Crystal  Symmetry  Case  Method  Remark  Result
PbLiBr3  P21/m  Zn_Li defect, 1 in 6  MACE-MPA-0 (machine-learned potential)  doubtful: it relaxed to a cell whose proportions differ from the given one's by over 8%  substitution energy E_sub 2.06 eV
Zn2NI  Pnma  (100) surface, 9.5 Å film  BEEF-vdW  doubtful: it includes the strain energy of another functional's geometry  surface energy σ 0.53 J/m²
MgPd2Ga  Fm-3m  neutral Ga vacancy, 32-atom cell, from the pure elements  LAK  doubtful: it includes the strain energy of another functional's geometry  ΔE_f 1.53 eV
CuSc8C4  P-1  Hf_Sc defect (site 1 of 2), 1 in 16  DFT-PBEsol  doubtful: it relaxed to a cell whose proportions differ from the given one's by over 8%  substitution energy E_sub -0.21 eV
AlGa2In2N5  C2  (100) surface, 11.1 Å film  DFT-PBEsol  -  ionization potential (IP) 4.27 eV
CrCoS2Br2  P21/m  sheet, 2 layers  r2SCAN+rVV10  -  net spin moment 0.50 μB/atom
YAlN2  Pna21  (010) surface, 14.0 Å film  DFT-HSE06  -  computed smallest valence-to-conduction band gap at the same k-point 3.062 eV
AlNi2V  P4/mmm  (110) surface, 5.6 Å film  DFT-r2SCAN  doubtful: the cells may be in different spin or electronic states, so their differences needn't come from the stated change  electronic density of states near the Fermi level (within about 0.2 eV) 0.855 states/eV per atom
BaZrF6  Cmme  (110) surface, 15.8 Å film  DFT-r2SCAN  -  EA 1.89 eV
Al2Rh6B  Fm-3m  Sn_Al defect, 1 in 8  optB88-vdW  -  electronic density of states near the Fermi level (within about 0.4 eV) 0.735 states/eV per atom
NbTi2Si2  P4/mbm  Vac_Nb^× defect, 30-atom cell, from the pure elements  SevenNet-0 (machine-learned potential)  -  ΔE_f 2.31 eV
Pb2MgS2Se  I4/mmm  Pb_i^× defect, 30-atom cell  DFT-HSE06  doubtful  computed maximum gap around the Fermi energy 0.729 eV
V2Se3  P21/m  P_Se defect (3-fold site), 1 in 18  DFT (LDA)  doubtful: it includes the strain energy of another functional's geometry  substitution energy E_sub 0.68 eV
Pt2RhCo5V4  Cm  -  DFT-PBEsol  doubtful: it relaxed to a cell whose proportions differ from the given one's by over 8%  electronic density of states near the Fermi level (within about 0.4 eV) 1.070 states/eV per atom; excess enthalpy over a mechanical mixture of Cmmm V2Rh3Pt and Cmmm V2Co3Pt 7.299 meV/atom
β-SrHN  -  (010) surface, 7.8 Å film  DFT-PBEsol  -  surface energy σ 0.70 J/m²
Ti2RuZn  P4/mmm  Ga substituting for Zn, 1 in 8  DFT-r2SCAN  -  electronic density of states near the Fermi level (within about 0.4 eV) 0.493 states/eV per atom